CrNi9Cu2 in P4/mmm, tetragonal, neutral copper on the nickel site (site 1 of 4), 48-atom supercell
functional: r²SCAN
mean outward relaxation of the nearest neighbours around the defect: 0.013 angstrom
greatest distance moved by any host atom: 0.029 angstrom

CsVS2O8 in P-3, trigonal, neutral hydrogen in an interstitial position, 36-atom supercell
functional: r²SCAN
net spin magnetic moment per cell: 7 μ_B
largest single-site spin moment (m_max): 1.950 μ_B

Ti2Mo2SeTe7 in P3m1, trigonal, phosphorus substituting for tellurium (site 2 of 7), 1 in every 21 substituted
functional: r2SCAN+rVV10
energy of substitution: 0.6 eV

Mg3ZnW4N8 in C2/m, monoclinic
functional: PET-OMAD-S (machine-learned potential)
E_form: -0.9 eV atom⁻¹

NaAsS2 in Cc, monoclinic, phosphorus substituting for sulfur (4-fold site), 1 in every 16 substituted
functional: r²SCAN
net spin magnetic moment per cell: 1 μ_B
largest single-site spin moment (m_max): 0.273 μ_B

InAlPSb(010) surface in Cc, monoclinic, slab thickness = 4.2 Å
functional: PBEsol+D3(BJ)
remark: doubtful: it includes the strain energy of another functional's geometry
surface energy γ: 0.8 J m⁻²

La2CrO6 in C2/c, (001) surface, 16.0 Å film
functional: r²SCAN
VBM depth below vacuum: 5.2 eV

Hf2Zr2N3 in Cm, monoclinic, sulfur substituting for nitrogen (site 3 of 6), 1 in every 18 substituted
functional: r²SCAN
DOS near EF (about ±0.4 eV): 0.415 states/eV per atom

Ir3Ni(100) surface in I4/mmm, tetragonal, slab thickness = 9.4 Å
functional: optPBE-vdW
theoretical energy band gap: 0.0 eV

CuSnZnMnSe4 in C2, monoclinic
functional: LDA
magnetic moment per atom: 0.5 μ_B/atom

CdO (cadmium monoxide) in P6_3/mmc, hexagonal, (0001) face, slab thickness = 11.8 Å
functional: LDA
surface energy γ: 0.7 J m⁻²
experiment: CdO (Fm-3m): mean surface energy 0.5 J/m² (rough surface enthalpy from heat of dissolution of powder, heat of solution calorimetry)

Cu2ZnGeS2Te2 in Fmm2, orthorhombic, bismuth substituting for germanium, 1 in every 4 substituted
functional: r²SCAN
energy of substitution: 0.5 eV

Cu3Nb2O8 in P-1, (001) surface, 5.8 Å film
functional: MACE-MPA-0 (machine-learned potential)
remark: not the ground state
surface energy γ: 0.4 J m⁻²

Ba2AsH in P4/nmm, tetragonal
functional: r²SCAN
harmonic mean of the directional hole effective masses: 0.450 mₑ

TbPt2In(10-10) surface in P6_3/mmc, hexagonal, slab thickness = 3.9 Å
functional: PBEsol
magnetic moment per atom: 1.5 μ_B/atom

Sc4Ir2Si, (0001) slab, thickness ≈ 15 Å, indices referred to the ordered cell, Y substituted for the outermost Sc
functional: r²SCAN
work function: 2.3 eV

MgLaPdSi2 in I-4m2, tetragonal
functional: PET-MAD-S 1.6 (machine-learned potential)
arithmetic mean of the Voigt and Reuss shear moduli: 46.98 GPa
Young's modulus (Voigt–Reuss–Hill average): 118.4 GPa
single-crystal elastic constant C11: 136.6 GPa
single-crystal elastic constant C12: 52.36 GPa
single-crystal elastic constant C13: 57.11 GPa
single-crystal elastic constant C33: 133.6 GPa

TiPtPdAu(100) surface in I-4m2, tetragonal, slab thickness = 7.9 Å
functional: LDA
work function: 5.1 eV

HfNAt, oxygen substituting for nitrogen in a sheet, 1 in every 8 substituted
functional: HSE06
remark: doubtful
net spin magnetic moment per cell: 0.000 μ_B
largest single-site spin moment (m_max): 0.000 μ_B

Cu2HfP2 in P-3m1, trigonal
functional: LDA
DOS near EF (about ±0.4 eV): 0.166 states/eV per atom

In2SnSiO6 in P31m, trigonal
functional: r²SCAN
energy at which optical absorption first reaches 10 per micrometre: 3.675 eV
reflectance R at λ = 589 nm: 11.73 %
refractive index n (λ = 589 nm): 2.042
Im(ñ) at 589 nm: 0.000
refractive index n (λ = 193 nm): 1.951
Im(ñ) at 193 nm: 0.686

Ag4Sn2Se5 in R-3m, rhombohedral
functional: r²SCAN
E_form: -0.2 eV atom⁻¹

SbTeBr in C2/m, neutral Br vacancy, 36-atom cell, from the pure elements
functional: PET-MAD-S 1.6+D3(BJ) (machine-learned potential)
formation enthalpy: 2.0 eV

IrIn2O6(001) surface in Pnnm, orthorhombic, slab thickness = 13.1 Å
functional: LDA
DOS near EF (about ±0.2 eV): 0.548 states/eV per atom

UMoN4 in P4/mmm, tetragonal
functional: PBEsol+SOC
volume: 11 Å³/atom

TaNiSi in P-62m, hexagonal, arsenic substituting for silicon (next to 3 Ni and 6 Ta), As doping level: 16.7%
functional: HLE17
DOS near EF (about ±0.4 eV): 0.705 states/eV per atom

Ti5Mo5Ge3Si3 in Cm, monoclinic, neutral silicon vacancy (next to 1 Ge, 5 Mo and 3 Ti), 32-site supercell, all Δμ = 0 relative to the elemental phases
functional: SevenNet-l3i5 (machine-learned potential)
formation enthalpy: 2.3 eV

SrY3Zn4 in P4/mmm, tetragonal, neutral zinc on the strontium site, 32-atom supercell
functional: HSE06
DOS near EF (about ±0.4 eV): 0.599 states/eV per atom

Zr4Ta2C5(110) surface in C2/m, monoclinic, slab thickness = 9.3 Å
functional: PBEsol
DOS near EF (about ±0.2 eV): 0.517 states/eV per atom

Mo2S2SeTe, arsenic substituting for sulfur (site 2 of 2) in a sheet, As doping level: 8.33%
functional: LDA
remark: doubtful
work function: 5.1 eV

MgAl2GeO6 in C2/c
functional: HSE06
theoretical largest energy gap near the Fermi level: 4.710 eV
theoretical E_gap (HOMO-LUMO): 4.710 eV

Lu2GeTe in I-42d, tetragonal
functional: MACE-MPA-0 (machine-learned potential)
volume: 36 Å³/atom